Compound & Space group & Case & Theory & Remark & Result \\
\hline
TaBe$_3$ & R-3m & cell and coordinates from the r²SCAN meta-GGA & PBEsol & - & ballistic conductance per area (across the (0001) plane) 0.364 ×10¹⁵ S/m²; ballistic conductance per area (across the (10-10) plane) 0.417 ×10¹⁵ S/m²; ballistic conductance per area (across the (11-20) plane) 0.412 ×10¹⁵ S/m²; ballistic conductance per area (across the (10-11) plane) 0.416 ×10¹⁵ S/m² \\
OH-terminated a-WO$_3$ (4.1 OH/nm²) as a model for tungsten native oxide & - & bis(ethylcyclopentadienyl)ruthenium adsorbed on a full inhibitor layer of (dimethylamino)trimethylsilane (bound by SiMe3(NMe2) + H* → SiC3H9* + C2H7N; 2.7 per nm²), less one molecule per cell,, supercell area 1.46 nm², p$_{gas}$ = 10 Pa & transition-state theory on rev-vdW-DF2//r²SCAN+rVV10 & not checked against measurements; one patch of a glass that a learned potential made; with estimated vibrations & log10 of the equilibrium fractional coverage by the intact molecule, ignoring reactions (250 °C) -7.5 \\
an isolated pair of neutral Fe and Ga atoms & - & lowest electronic state found, relative to the separate atoms & scalar-relativistic LDA & not checked against measurements & interaction energy (2 Å apart) -2.158 eV; interaction energy (2.2 Å apart) -2.678 eV \\
a-Si$_3$N$_4$ slab terminated by NH$_2$ (4.3 nm⁻²) and NH (4.3 nm⁻²) & - & reaction [C8H17O3P]H* + MoCl5 → [C8H17O3P]MoCl4* + HCl at a full inhibitor layer of octylphosphonic acid (bound by OctPO3H2 + NH2* → PC8H18O3* + NH3; 4.3 per nm²), in-plane cell area 1.16 nm² & HSE06-D3(BJ)//r²SCAN+rVV10 & not checked against measurements; a chelated product may be lower; its edge-sharing tetrahedra may be unusually reactive; one patch of a glass that a learned potential made; the slab has a lower form & reaction energy (from the separated reactants to the separated products) 1.86 eV \\
amorphous HfO$_2$ surface at a coverage of 6.7 OH per nm² & - & O atom (bonded to C and Si, and to Hf of the surface) of intact adsorbed SiMe3(OMe), coverage = 0.84/nm2 & PBEsol ΔSCF on r²SCAN+rVV10 geometries & not checked against measurements; one small patch, and a learned potential made the glass & core-level O 1s binding-energy shift (relative to O bonded to C and Si in gaseous SiMe3(OMe)) -0.33 eV \\
[Hf(OH)$_6$]2- + C$_4$H$_6$O$_6$ = [Hf(C$_4$H$_3$O$_6$)(OH)$_3$(H$_2$O)]2- + 2 H$_2$O (aqueous) & - & ligand, in any protonation state: L-tartrate & ωB97M-V/C-PCM//B3LYP-D4 with no outer waters & not checked against measurements, and ωB97M-V/SMD's mean absolute error on binding constants is 8.1 log units & log10 of the equilibrium constant at 25 °C 25.3 \\
reaction CoO(OH)$_2$(g) + e⁻ → CoO(OH)⁺(g) + OH(g) + 2e⁻ & - & - & PBE0-D3(BJ)//ωB97X-D3(BJ) & not checked against measurements; a ground state's spin is unsure & thermochemical threshold energy at 0 K 12.48 eV \\
Zr(NMe2)4 adsorbed on hydroxylated bixbyite Y2O3(111), with 3.1 bridging OH per nm² & - & molecularly adsorbed at 0.52 per nm² & RPBE-D3//r²SCAN+rVV10 & not checked against measurements & adsorption energy (negative if bound) -1.88 eV \\
amorphous In-Zn mixed oxide with a molar In-to-Zn ratio of 1:5 & - & nearest metal to an H on metal at interstitial H (charge -1) & r2SCAN & such values missed their lab check; a learned potential made the glass; most sites probably have a lower form & size of the quadrupole coupling C_Q of ⁶⁷Zn (mean over 8 sites where that is Zn) 21.6 MHz; size of the quadrupole coupling C_Q of ⁶⁷Zn (lowest of 8 sites where that is Zn) 7.9 MHz; size of the quadrupole coupling C_Q of ⁶⁷Zn (highest of 8 sites where that is Zn) 29.8 MHz; scatter (1σ) of the size of the quadrupole coupling C_Q of ⁶⁷Zn (over 8 sites where that is Zn) 7.7 MHz \\
sp²-hybridized amorphous BN & - & reaction B-N + NH3 → B-NH2 + H-N of one molecule with one B-N bond, mean of representative bonds, n = 3 & rev-vdW-DF2 on r²SCAN+rVV10 geometries & the same calculation in r2SCAN+rVV10 missed its lab check on reaction energies; the glass is a bond-switching model; at some sites the attacked bond doesn't fully break & reaction energy (from the free gas and the empty glass, negative if favourable) -0.06 eV \\
InGaZnO$_4$ quenched into the amorphous state at 270 K ps⁻¹ & - & In atom (bonded to 4 O; to 6 O without the defect; 3.71 Å from the defect) at interstitial H (charge +1; as a hydroxyl; nearest metals Zn at 2.6 Å, Zn at 2.6 Å, Zn at 2.7 Å, In at 2.9 Å and Ga at 3.1 Å) & r2SCAN & not checked against measurements; a learned potential made the glass; without the cell's charged background, about 0.2 eV higher per unit of positive charge; with the core hole its sign may differ & initial-state In 1s binding-energy shift (relative to its element's mean in the defect-free film) 0.30 eV; initial-state In 1s binding-energy shift (relative to the same atom without the defect) 0.10 eV \\
clean W(110) surface & - & Cl atom (bonded to 3 W of the surface) of the adsorbed product of the step SiH2Cl2 → SiH2Cl* + Cl*, coverage = 0.88/nm2 & r²SCAN on r²SCAN+rVV10 geometries & the product may have lower forms & Bader charge of Cl (ground state) -0.63 e; Bader charge of Cl (with the core hole, counting its charge) -0.12 e; adsorbate's gain of Bader electrons with the core hole (which overstates the charge transfer) 0.52 \\